DFT results

Formula & Symmetry & Case & Method & Remark & Result \\
\hline
MgGa12 & Im-3 & neutral Mg-on-Ga antisite, 26-atom cell & r²SCAN & - & mean radial displacement of the defect's first coordination shell (positive outward) 0.001 Å; maximum atomic displacement in the host lattice 0.261 Å \\
cubic TiTaWAl & #216 & (110) surface plane, thickness t = 9.0 Å & EAM (force field) & - & γ_surf 1.58 J/m2 \\
tetragonal Mo3Cr & #123 & - & GGA-PBEsol & without LO-TO splitting & top zone-centre optical mode 271 cm-1 \\
orthorhombic KPdH & #63 & (100) surface plane, thickness t = 8.2 Å & GGA-PBEsol & - & conduction band minimum below the vacuum level 2.75 eV \\